DFT results

- Ta₂CrGe₃C₆ [P3m1, No. 156], using the Ta₂TiGe₃C₆ cell parameters: PBEsol net magnetic moment 0.1 μB/atom
- CdMoN2 [P63mc]: PET-OMAD-S (machine-learned potential) (remark: without LO-TO splitting) highest zone-center phonon frequency 733 cm-1
- ZrPdAuIn [F-43m, No. 216], ε_biax = +2% in the (111) plane, all other strains zero: MACE-MPA-0 (machine-learned potential) energy relative to the unstrained cell 12.12 meV/atom, mean in-plane stress, positive in tension 4.846 GPa
- HfTiF₆ [Fm-3m, No. 225]: r2SCAN formation energy -3.7 eV/atom
- TiSiGe [Amm2, No. 38]: r2SCAN longest distance from Ge to its first shell of neighbours 3.253 Å
- epsilon-Fe: MN12-SX (remark: doubtful: the differences between the cells may be largely numerical noise or rounding) density of states within about 0.2 eV of the Fermi level 0.721 states/eV per atom, mean Fermi velocity 6.341 10⁵ m/s
- Fe₂CoNiB₄ [Pm, No. 6], ordered Amm2 structure: PBEsol+DMFT calculated band gap 0.0 eV
- BaYPdNiO₅ [P4mm, No. 99]: vdW-DF density of states within about 0.2 eV of the Fermi level 0.288 states/eV per atom
- IrAuS4 [P2/m], +2.25% biaxial strain in the (001) plane: HSE06 calculated band gap 1.3 eV
- NbNiMo₄ [Cmmm, No. 65], using the NbWMo₄ cell parameters: HSE06 bulk modulus 194 GPa
- C₂H₂N₄O₁₂ [P2₁/c, No. 14], ε_biax = +2.4% in the (010) plane: rVV10 energy relative to the unstrained cell 0.834 meV/atom, mean in-plane stress, positive in tension 0.496 GPa
- Y₄H₁₁F [Cm, No. 8]: HSE06 calculated smallest direct gap 2.357 eV
- Y₃C [R-3m, No. 166]: OFR2 density of states within about 0.2 eV of the Fermi level 1.130 states/eV per atom, mean Fermi velocity 1.777 10⁵ m/s
- Zr₆CuSn [Pm-3, No. 200]: WC density of states within about 0.2 eV of the Fermi level 0.684 states/eV per atom
- TaB₂ [R-3m, No. 166]: r2SCAN density 11.48 g/cm³, mean distance to the nearest neighbour 1.957 Å, lattice constant a 3.048 Å, lattice constant c 21.85 Å, mean distance from the Ta site to its 10 nearest neighbours 2.412 Å; vs experiment: TaB2 (P6/mmm): density 12.54 g/cm³
- SiTa [I-4m2, No. 119]: PBEsol calculated band gap 0.0 eV
- UNi₄Al [F-43m, No. 216], ε_biax = +1% in the (001) plane: PBEsol (remark: without LO-TO splitting) highest zone-center phonon frequency 376 cm-1
- Ge₃S₂Te₄ [P3m1, No. 156]: vdW-DF3-opt2 density of states within about 0.2 eV of the Fermi level 0.712 states/eV per atom
- Hf₅Ta [P-62m, No. 189]: PBEsol formation energy 0.1 eV/atom
- V₅Al₂C₃ [R-3m, No. 166]: LDA density of states within about 0.2 eV of the Fermi level 0.518 states/eV per atom
- FePt3Cu2 [P4/mmm]: r2SCAN formation energy -0.2 eV/atom
- HfMo₃Se₂Te₆ [P3m1, No. 156]: r²SCAN+rVV10 volume 26 Å³/atom
- Co₃Pt₄Cu₅ [P3m1, No. 156], uniaxial [11-20] strain of +1.5%: HISS density of states within about 0.4 eV of the Fermi level 0.296 states/eV per atom, spin polarisation near the Fermi level 3.35 %, largest spin moment on one atom 2.423 μB
- Co₂Ag₂Rh₃ [Cm, No. 8]: PBEsol mean distance from the Rh site to its 12 nearest neighbours 2.702 Å